First-principles data

Q: What does r²SCAN give for an H atom (neighbours Ga at 1.58 Å (which has 4 O), Zn at 2.09 Å (4 O); nearest O at 2.66 and 2.70 Å) at an O vacancy holding one H (charge 0; as H on metal; the missing O was bonded to 1 Ga and 3 Zn; nearest metals Zn at 1.4 Å, Ga at 1.8 Å, Ga at 3.2 Å, Zn at 3.4 Å and Ga at 3.6 Å) in a-InGaZnO (In:Ga:Zn = 1:3:2) (remark: not checked against measurements; a learned potential made the glass; this form is never the stable one in HSE06)?
A: The ¹H isotropic hyperfine parameter a is 1.5 MHz, the principal value of A(¹H) with the smallest magnitude is 0.6 MHz, the intermediate-magnitude principal value of the ¹H hyperfine tensor is 0.7 MHz and the strongest principal hyperfine coupling to the hydrogen-1 nucleus is 3.2 MHz.

Task: estimate the RPBE ΔSCF on r2SCAN+rVV10 geometries result for a Si atom (in C6H14NSi; bonded to N, and to 3 Rh of the surface) of reacted SiH3(NiPr2) (split into C6H14NSi (on Rh) and 3 × H (on Rh)) on bare Rh(111) (coverage 1.01 per nm²) (remark: its lab check passed, but had no case like this; other products may be lower).
Answer: BE(Si 2p3/2) relative to the Fermi edge with single-line experimental calibration 99.36 eV

Q: What does PBE0-D3(BJ)//ωB97X-D3(BJ) give for the gas-phase dissociation GeHBr → GeBr + H (remark: not checked against measurements)?
A: The dissociation energy at 0 K is 2.66 eV.

Task: estimate the HSE result for interstitial H near the interface of monoclinic HfO2(001) on amorphous SiO2 (0.5 Å into the amorphous SiO2 from interface 2, bonded to 1 O at charge +1, bonded to 2 Hf at charge -1) (remark: one site in one model; a metastable level; the H stays a proton, with its electrons on the stack's own atoms; this method missed its lab check).
Answer: ε$_{opt}$(0→+1) above the m-HfO$_{2}$ VBM 3.81 eV, Franck-Condon shift in the final state of the 0 → +1 charge transition 1.19 eV and mass-weighted structural difference between the equilibrium geometries in charge states +1 and 0 4.1 amu^½ Å